DFT results

Compound & Case & Method & Remark & Result \\
\hline
amorphous InGaZnO$_{4}$ with a low mass density of 4.75 g cm⁻³ & Ga atom (neighbours O at 1.81, 1.81 and 1.89 Å; nearest metal Ga at 2.94 Å; 1.81 Å from the defect) with the most spin in its sphere at an O vacancy (charge +1; the missing O was bonded to 1 In and 2 Ga; nearest metals In at 1.8 Å, Ga at 1.8 Å, Ga at 2.8 Å, Ga at 3.2 Å and Zn at 3.6 Å) & r2SCAN & not checked against measurements; a learned potential made the glass; this method's Ga and In couplings were 30 to 70% too small in two measured radicals; the isotropic part lacks core polarization; this form is never the stable one in HSE06 & ⁶⁹Ga isotropic HFC constant 1219 MHz; smallest-magnitude principal component of the ⁶⁹Ga HFC tensor 1158 MHz; ⁶⁹Ga hyperfine coupling A$_{yy}$ (intermediate-magnitude principal value) 1160 MHz; largest-magnitude principal value of the ⁶⁹Ga hyperfine tensor 1337 MHz \\
amorphous SiO2 of ordinary density, built by bond switching & reaction Si-O + H2O → Si-OH + H-O of one molecule with one Si-O bond, at one 1.64 Å bond picked for a low product, with the attacked Si bonded to 4 O, and the leaving O to 2 Si at an angle of 143° to the bond & rev-vdW-DF2 on r²SCAN+rVV10 geometries & barely checked against measurements; the glass is a bond-switching model; probably about 0.2 eV too low, to judge by coupled cluster on molecules & saddle-point energy (isolated molecule + pristine glass taken as zero) 0.77 eV; E$_{a}$ (from the molecule's lowest state next to the bond) 0.95 eV \\